| crystal | symmetry | case | method | remark | result |
|---|---|---|---|---|---|
| CaO4Y2 | Cmcm, #63 | Ca on the Y site (Ca_Y) | r²SCAN with HSE06 band edges | further charges may be stable | E(0/-) - E_VBM 0.97 eV; E_CBM - E(0/-) 3.75 eV |
| InSbS3 | Pnma | In vacancy | r²SCAN+rVV10 with HSE06 band edges | further charges may be stable | E(3+/+) - E_VBM 0.62 eV; E_CBM - E(3+/+) 1.51 eV; E(+/3-) - E_VBM 1.14 eV; E_CBM - E(+/3-) 1.00 eV |
| BaC2CaO6 | P21/m, #11 | O vacancy (V_O), Wyckoff 4f, x = 0.35, y = 0.54, z = 0.11 | DD-RSH-CAM | further charges may be stable | E(2+/0) - E_VBM 4.37 eV; E_CBM - E(2+/0) 5.07 eV; E(0/-) - E_VBM 7.62 eV; E_CBM - E(0/-) 1.82 eV; E(-/2-) - E_VBM 8.47 eV; E_CBM - E(-/2-) 0.97 eV |
| SrZr(PO4)2 | P-1 | Sr on Zr's site | r²SCAN with HSE06 band edges | further charges may be stable | E(-/2-) - E_VBM 2.24 eV; E_CBM - E(-/2-) 3.85 eV |